With WC, we obtain for O3-MoLiO2 a mean density of states in a window of roughly ±0.2 eV centred on EF of 0.242 states/eV per atom and a mean Fermi speed of 6.623 10⁵ m/s. Calculations on TaW2MoN4 (P3m1) with GGA-PBE yield a mean density of states in a window of roughly ±0.2 eV centred on EF of 0.711 states/eV per atom. Calculations on hexagonal Hf2Ba2P3Br3 (P-6m2) with GGA-PBEsol yield a mean density of states in a window of roughly ±0.2 eV centred on EF of 0.248 states/eV per atom. With LDA, we obtain for cubic BiTe (F-43m) a mean density of states in a window of roughly ±0.2 eV centred on EF of 0.824 states/eV per atom and a mean Fermi speed of 6.288 10⁵ m/s.